Task: estimate the GGA-PBE result for orthorhombic YSc2In2N5 (Cmmm).
Answer: configurational energy (I4mm ordering taken as zero) 4.218 meV atom⁻¹

Task: estimate the GGA-PBEsol result for monoclinic In2Ga2As3Sb (Pm) (+3% equibiaxial strain in (001)).
Answer: cell volume per atom 28 Å^3/atom

Q: What does PBE+D3(BJ) give for monoclinic WReSe4 (P2_1/m) (pressure: 4 GPa)?
A: The first-shell W bond distance (max.) is 2.778 Å and the relative change in volume ΔV/V_0 is -6.196 %.

Task: estimate the SevenNet-0 (machine-learned potential) result for trigonal Ca4As2S (P3m1).
Answer: bulk modulus 30 GPa